Simulation summary

| crystal | symmetry | case | method | result |
|---|---|---|---|---|
| hexagonal Zn$_{5}$Cd | P$\bar{6}$m2 | - | r²SCAN | length of lattice vector a 2.900 angstrom; unit cell dimension c 12.84 angstrom |
| monoclinic Ga$_{3}$Se$_{2}$S | Cm | - | PBE+D3(BJ) | length of lattice vector a 15.88 angstrom; lattice constant b 3.724 angstrom; unit cell dimension c 11.66 angstrom |
| hexagonal Fe$_{3}$N | P6$_{3}$22 | $\mathrm{O_{N}}$, 1 in 6 | GGA-PBE | length of lattice vector a 4.677 angstrom; unit cell dimension c 4.319 angstrom; mean dopant-site bond length (CN = 6) 1.983 angstrom; lattice volume change on a per-atom basis 1.119 % |
| tetragonal FeCrNb$_{2}$ | P4/mmm | - | GGA-PBEsol | length of lattice vector a 3.044 angstrom; unit cell dimension c 6.050 angstrom; D$_{calc}$ 8.701 g cm⁻³; average distance from each atom to its closest neighbor 2.629 angstrom; shortest interatomic contact 2.628 angstrom |